Mg$_{2}$Cd$_{2}$Zn$_{3}$HgTe$_{8}$ [Cm] by PET-MAD-S 1.6 (machine-learned potential) → bulk modulus 41 GPa
PdNiGeSi [Pmm2] by PET-OMat-S (machine-learned potential) → bulk modulus 138 GPa
L10 PdAu [P4/mmm] by PBE → bulk modulus 155 GPa
Al$_{2}$PAs [Pmn2$_{1}$] by PET-OMat-S (machine-learned potential) → bulk modulus 74 GPa
Pt$_{3}$Ni$_{5}$Si$_{8}$ [Pm] by PET-OMat-S (machine-learned potential) → bulk modulus 169 GPa
Sn2Si3GeN8 [Pm] by PET-MAD-S 1.6 (machine-learned potential) → bulk modulus 151 GPa
InGa$_{2}$As$_{2}$Sb [P3m1] by PET-MAD-S 1.6+D3(BJ) (machine-learned potential) → bulk modulus 55 GPa
W2Mo2Te3SSe4 [Pm] by PET-OMAD-S+D3(BJ) (machine-learned potential) → bulk modulus 72 GPa
NaLiAl$_{2}$O$_{4}$ [C2/m] by PBEsol → bulk modulus 144 GPa
NaLi$_{5}$ [P$\bar{6}$2m] by PBEsol → bulk modulus 12 GPa
Rb$_{2}$CdHgF$_{6}$ [Fm$\bar{3}$m] by PBE → bulk modulus 52 GPa
Pb$_{4}$TeSe$_{3}$ [R3m] by r2SCAN → bulk modulus 34 GPa
GaSc$_{2}$SbSeTe$_{5}$ [Pm] by SevenNet-0 (machine-learned potential) → bulk modulus 9 GPa
RbK5F6 [C2/m] by PET-MAD-S 1.6+D3(BJ) (machine-learned potential) → bulk modulus 36 GPa
BaSrZrTiO$_{6}$ [F$\bar{4}$3m] by r2SCAN → bulk modulus 175 GPa
CsSrBrCl$_{2}$ [P4mm] by PET-MAD-S 1.6 (machine-learned potential) → bulk modulus 17 GPa
In$_{10}$AlGaN$_{12}$ [I$\bar{4}$2m] by PET-OMat-S (machine-learned potential) → bulk modulus 127 GPa
ZrTiS6 [Pm] by PBE+D3(BJ) → bulk modulus 44 GPa
In$_{4}$As$_{2}$PSb [I$\bar{4}$] by PBE+D3(BJ) → bulk modulus 52 GPa
Sn$_{2}$Si$_{2}$Ge$_{3}$C [Cm] by PET-MAD-S 1.6 (machine-learned potential) → bulk modulus 73 GPa
InGa3AlP4As [Cm] by PET-OMat-S+D3(BJ) (machine-learned potential) → bulk modulus 76 GPa
YSc$_{2}$N$_{3}$ [C2/c] by PET-MAD-S 1.6 (machine-learned potential) → bulk modulus 170 GPa
RuCoNiAl$_{3}$ [P3m1] by MACE-MPA-0 (machine-learned potential) → bulk modulus 182 GPa
ScInAlN3 [P21/m] by MACE-MPA-0+D3(BJ) (machine-learned potential) → bulk modulus 223 GPa